{"compound": "low-cristobalite SiO2(101) (single-silanol coverage: 4.9 nm⁻²)", "system": "band of the symmetric Si-O stretch of O bonded to two Si (mixed with the skeletal bend at Si bonded to C and three O; motion of the slab's own bonds; one mode per cell) at the reacting site after the step O-H* + Si(nPr)(OMe)3 → O-Si(nPr)(OMe)2* + MeOH, 1.6 nm² cell", "method": "r2SCAN+rVV10", "remark": "the product may have lower forms; less sure, as it couples to atoms that were held", "share of the named motion in the band [%]": 25}
{"compound": "bare Si(001)-2×1", "system": "band of the scissor of SiH2 bonded to two Si (mixed with the scissor of SiH2 bonded to Si; one mode per cell) at the reacting site after the step Si2H6(g) → Si2H5* + H* (at the two atoms of one dimer (bare Si and bare Si)), 2.4 nm² cell", "method": "r2SCAN+rVV10", "remark": "the product may have lower forms", "share of the named motion in the band [%]": 72}